First-principles data

[transition-state theory on r2SCAN+rVV10] bare Ru(0001), H2 adsorbed on a full inhibitor layer of (diethylamino)trimethylsilane (bound by SiMe3(NEt2) → SiC7H18N* + ½ H2; 1.9 per nm²), 1.57 nm² cell, gas at 10 Pa (remark: this method missed its lab check on layers' densities and losses; includes a rearrangement of the surface; the adsorbed molecule has a nearly broken bond): log10 of the equilibrium fractional coverage by the intact molecule, ignoring reactions (250 °C) = -9.1
[transition-state theory on ωB97M-V//r2SCAN+rVV10] amorphous SiO2 with 4.1 OH per nm², Mo(CO)6 adsorbed on a full inhibitor layer of octylphosphonic acid (bound by OctPO3H2 + OH* → PC8H18O3* + H2O; 4.1 per nm²), 1.45 nm² cell, gas at 10 Pa (remark: not checked against measurements; one patch of a glass that a learned potential made; the slab has a lower form; with estimated vibrations): log10 of the equilibrium fractional coverage by the intact molecule, ignoring reactions (250 °C) = -8.0
[transition-state theory on ωB97M-V//r2SCAN+rVV10] hydroxylated (0001) face of hexagonal La2O3 at an areal OH density of 10.0 nm⁻², tetrakis(dimethylamido)hafnium adsorbed on a full inhibitor layer of butanethiol (bound by BuSH + OH* → C4H9S* + H2O; 5.8 per nm²), A = 1.20 nm², P = 10 Pa (remark: not checked against measurements; the slab has a lower form; the surface has many forms, and lower ones may exist; with estimated vibrations): log10 of the equilibrium fractional coverage by the intact molecule, ignoring reactions (250 °C) = -9.4
[transition-state theory on rev-vdW-DF2//r2SCAN+rVV10] bare Rh(111), tricarbonyl(trimethylenemethane)ruthenium adsorbed on a full inhibitor layer of (dimethylamino)trimethylsilane (bound by SiMe3(NMe2) → SiC5H14N* + ½ H2; 2.0 per nm²), less one molecule per cell,, 0.99 nm² cell, gas at 10 Pa (remark: not checked against measurements; crowded by its periodic images; its electronic state is in doubt; r2SCAN+rVV10's magnetism here may be an artefact; the inhibitors move aside, over an unknown barrier; with estimated vibrations): log10 of the equilibrium fractional coverage by the intact molecule, ignoring reactions (250 °C) = 0.0
[transition-state theory on r2SCAN+rVV10] hydroxylated monoclinic ZrO2(-111), with 4.5 bridging OH per nm², carrying the product of O-H* + Ru(dmpd)2 → O-Ru(dmpd)* + Hdmpd, H2 adsorbed, A = 1.33 nm², P = 10 Pa (remark: not checked against measurements; includes a rearrangement of the surface; the precursor's own reaction is doubtful): log10 of the equilibrium fractional coverage by the intact molecule, ignoring reactions (250 °C) = -6.9
[transition-state theory on r2SCAN+rVV10] amorphous HfO2 (6.7 OH nm⁻²) after the ligand exchange O-H* + RuCp2 → O-Ru(C5H5)* + CpH, H2 adsorbed, A = 1.19 nm², P = 10 Pa (remark: not checked against measurements; one patch of a glass that a learned potential made; the reference surface relaxed to a lower form): log10 of the equilibrium fractional coverage by the intact molecule, ignoring reactions (250 °C) = -8.4
[transition-state theory on ωB97M-V//r2SCAN+rVV10] a-Al2O3 with 7.2 F/nm², tricarbonyl(2,3-dimethylbutadiene)ruthenium adsorbed, A = 1.11 nm², P = 10 Pa (remark: not checked against measurements; one patch of a glass that a learned potential made; the slab has a lower form): log10 of the equilibrium fractional coverage by the intact molecule, ignoring reactions (250 °C) = -4.3
[transition-state theory on optB88-vdW//r2SCAN+rVV10] disordered RuO2 layer on Ru(0001), with 3.8 OH per nm² (a model of ruthenium's native oxide), MoCl5 adsorbed on a full inhibitor layer of acetylacetone (enol) (bound by Hacac + OH* → C5H7O2* + H2O; 2.5 per nm²), A = 1.57 nm², P = 10 Pa (remark: not checked against measurements; its electronic state is in doubt; one patch of a glass that a learned potential made; with estimated vibrations): log10 of the equilibrium fractional coverage by the intact molecule, ignoring reactions (400 °C) = -1.6